First-principles data

compound & symmetry & method & energy spacing of the two uppermost valence bands [eV] \\
\hline
monoclinic YAuGeTe$_{3}$ & P2$_{1}$/m & r²SCAN+rVV10 & 0.01 \\
triclinic Na$_{2}$SnGe$_{2}$O$_{6}$(OH)$_{2}$ & P$\bar{1}$ & DFT (r2SCAN) & 0.15 \\
monoclinic KI$_{2}$ & C2/m & r²SCAN+rVV10 & 0.00 \\
orthorhombic Cs$_{2}$CdI$_{3}$Cl & Immm & r²SCAN+rVV10 & 0.00 \\
C₉H₁₆BNS & Cc, No. 9 & r²SCAN+rVV10 & 0.00 \\
cubic SrSeF$_{6}$ & Fm$\bar{3}$m & DFT (r2SCAN) & 2.23 \\
tetragonal In$_{2}$ZrCl$_{5}$F & I4mm & r²SCAN+rVV10 & 0.35 \\
Tl2PrPmSe4 & P2/m & r²SCAN+rVV10 & 0.77 \\
orthorhombic Li$_{6}$Sr$_{3}$Nb$_{2}$O$_{11}$ & Pmma & DFT (r2SCAN) & 0.11 \\
rhombohedral LiNbTeO$_{6}$ & R3 & DFT (r2SCAN) & 0.00 \\
K7Au3O2 & I4/mmm & DFT (r2SCAN) & 0.00 \\
orthorhombic SrLaCuSe$_{3}$ & Cmcm & r²SCAN+rVV10 & 0.00 \\